First-principles data

crystal, space group, functional, result
C26H34N4O6S2, #2, r2SCAN+rVV10, EFG Vzz (S) -18.4 ×10²¹ V/m²; (Vxx − Vyy)/Vzz at the S site 0.97; abs(CQ) for S 30.8 MHz; frequency of the uppermost S NQR line 17.7 MHz
Ti3Co2Sn3, #189, r²SCAN, elastic constant C11 197 GPa; elastic constant C12 79.7 GPa; elastic constant C13 77.4 GPa; elastic constant C33 202 GPa; elastic constant C44 80.6 GPa
Fe4Co, #139, r²SCAN, unscreened free-carrier plasma energy ħω_p 6.34 eV; lowest principal unscreened plasma frequency 6.08 eV; position of the lowest plasmon resonance 7.01 eV; −ε′/ε″ (633 nm) 0.09; absorptance averaged over the solar spectrum in the opaque limit 39 %; fraction of daylight transmitted by a 10-nm-thick film 24 %
KAlBr6, #1, r2SCAN+rVV10, splitting of the top two valence bands 0.02 eV
Al2SiSe, I-42d, GW (G0W0 from r2SCAN), calculated E_gap 2.0 eV
BaLaMn2O5, P4/mmm, r2SCAN+U, net spin moment 0.0 μB/atom
RuRh2IrGa4, #166, r²SCAN, average imaginary part of the interband relative permittivity (800–2500 nm) 17
Ag3CuS2, #1, r2SCAN shifted to the HSE06 gap, long-wavelength refractive index 2.70; optical dielectric constant 7.27; index of refraction at 589 nm 3.15; long-wavelength Δn 0.329; birefringence at a wavelength of 589 nm 0.688; direct-transition absorption onset at α = 1 × 10⁴ cm⁻¹ 2.07 eV